1. Y3CoAlS7 (space group P63), neutral Al-on-Y antisite, 24-atom cell: HLE17 calculated largest energy gap near the Fermi level 0.510 eV, calculated energy gap between occupied and unoccupied states 0.190 eV
2. Ta4MoCr (space group #123), (110) slab, 6.7 Å film: HSE06 calculated bandgap 0.00 eV
3. Ga6AlBAs8 (space group #6), neutral boron-on-arsenic antisite defect (B_As) (site 7 of 8), 32-atom cell: r²SCAN average outward displacement of the defect's nearest neighbors -0.300 Å, largest displacement of a host atom 0.317 Å
4. Ni3GeSi2, thin (001)-oriented layer, about 8 Å thick ({101} on the underlying tetragonal axes), with Co for the outermost Ni: PBEsol mean nearest-neighbour distance 2.261 Å, vertical distance between the top and bottom atoms 6.608 Å, nearest-neighbour separation between a substitutional atom and the host film 2.191 Å
5. FeCo3Ge (space group #63), (010) slab, 14.1 Å film: HSE06 net magnetization 1.58 Bohr magnetons per atom
6. 3R-copper indium oxide, phosphorus atom occupying an oxygen lattice site (P_O), 1 in 14: r2SCAN+rVV10 ΔE_sub 4.95 eV
7. CdZnTe2 (space group R3m), In substituting for Zn, 1 in 7: optB88-vdW+U (remark: doubtful) total spin moment ms of the cell 0.003 μ_B, maximum site-projected spin moment 0.000 μ_B
8. Y2CrMnO6 (space group #14), (010) slab, 5.6 Å film: HSE06 (remark: not the ground state) calculated bandgap 2.81 eV
9. Hf8CN7 (space group #10), neutral nitrogen interstitial (N_i), 32-atom cell: r2SCAN-L electronic DOS in a window of about ±0.4 eV centered on the Fermi energy 0.221 states/eV per atom
10. Mo12NiPtGa2 (space group #202): PBEsol mean atomic volume 14.8 Å3/atom
11. KCu2BiCl6 (space group #2), neutral vacant copper site (Va_Cu), 30-atom cell, from the pure elements: HSE06 (remark: doubtful: it includes the strain energy of another functional's geometry) formation energy 1.26 eV
12. KSnFI2 (space group #11), tellurium atom occupying an iodine lattice site (Te_I) (5-fold site), 1 in 12: LDA (remark: doubtful: it includes the strain energy of another functional's geometry) ΔE_sub 2.13 eV
13. LaIrPtGa2 (space group #67), cobalt atom occupying a platinum lattice site (Co_Pt), 1 in 6: PBEsol a 6.076 Å, unit-cell parameter b 6.083 Å, c-axis lattice parameter 10.05 Å, mean dopant-site bond length (CN = 5) 2.375 Å, relative variation of the volume per atom -1.127 %
14. zirconium molybdate (space group #12), tungsten atom occupying a molybdenum lattice site (W_Mo), 1 in 8: optB86b-vdW (remark: doubtful: it includes the strain energy of another functional's geometry) ΔE_sub -0.19 eV
15. CoNi3Au2Cu2N2 (space group Fmmm): PBEsol electronic DOS in a window of about ±0.4 eV centered on the Fermi energy 0.676 states/eV per atom, spin polarization ratio near the Fermi energy -28.28 %, maximum site-projected spin moment 1.086 μ_B, mixing energy relative to Ni2AuCuN and Co2AuCuN in the P4/mmm structure 5.176 meV per atom
16. CoNi2Cu (space group #123): EAM (force field) lowest Γ-point phonon frequency excluding acoustic modes (imaginary reported as negative) 142.0 cm-1
17. L12 YbIn3, (111) slab, 7.9 Å film: r²SCAN (remark: doubtful) electronic DOS in a window of about ±0.2 eV centered on the Fermi energy 1.161 states/eV per atom
18. TaNiGe (space group #189), neutral nickel-on-tantalum antisite defect (Ni_Ta), 27-atom cell: HSE06 electronic DOS in a window of about ±0.4 eV centered on the Fermi energy 0.401 states/eV per atom
19. TlIO3 (space group R3m), neutral Tl vacancy, 45-atom cell: r2SCAN+rVV10 (remark: doubtful: a missing or small moment may come from starting with too little spin, or none) calculated largest energy gap near the Fermi level 2.420 eV, calculated energy gap between occupied and unoccupied states 0.000 eV
20. KNiRhCl6 (space group #149), neutral chlorine interstitial (Cl_i), 27-atom cell, from the pure elements: PBEsol formation energy 0.78 eV
21. stannite copper zinc tin sulfide, lead atom occupying a copper lattice site (Pb_Cu), 1 in 10: HSE06 (remark: doubtful: it includes the strain energy of another functional's geometry) ΔE_sub 2.32 eV
22. HfTiNiSi3 (space group #38), (010) slab, 3.7 Å film: mBEEF electron work function 4.23 eV
23. In2Ga2SeS3 (space group #42): LDA (remark: doubtful: it includes the strain energy of another functional's geometry) E_f -0.54 eV/atom
24. Y5ScNi2Zn4 (space group #12): HSE06 (remark: doubtful: the cell and its end members may not have kept one structure) mixing energy relative to Sc3NiZn2 and Y3NiZn2 in the Cmmm structure 14.64 meV per atom
25. ScGe2TaO8 (space group #119), neutral interstitial hydrogen (H_i), 24-atom cell: r²SCAN (remark: doubtful: differences from other cells or methods may come from unequal k-meshes, smearings or other settings) maximum site-projected spin moment 0.450 μ_B
26. Rb2CdF4 (space group #139): PBEsol+D3 me* 0.50 m0
27. NiHfAs2 (space group #129), (100) slab, 9.5 Å film: r2SCAN-L electronic DOS in a window of about ±0.2 eV centered on the Fermi energy 0.677 states/eV per atom
28. Ni7Ge2Si (space group I4/mmm), (100) surface, 3.6 Å film: HSE06 (remark: doubtful: it includes the strain energy of another functional's geometry) surface energy σ 1.73 J m⁻²
29. In5GaTeSe5 (space group #156): GW (G0W0 from r2SCAN) calculated largest energy gap near the Fermi level 1.212 eV, calculated energy gap between occupied and unoccupied states 1.212 eV
30. TaFe4Zn (space group #216), molybdenum atom occupying a tantalum lattice site (Mo_Ta), 1 in 4: r²SCAN (remark: doubtful) a 6.727 Å, mean dopant-site bond length (CN = 16) 2.815 Å, relative variation of the volume per atom -0.319 %
31. NaAg2BiBr6 (space group #146), calcium atom occupying a sodium lattice site (Ca_Na), 1 in 4: PBEsol total spin moment ms of the cell 1 μ_B, maximum site-projected spin moment 0.126 μ_B
32. HfZrS3Te (space group P-3m1), Cl substituting for S (site 3 of 3), 1 in 18: rVV10 ΔE_sub -0.11 eV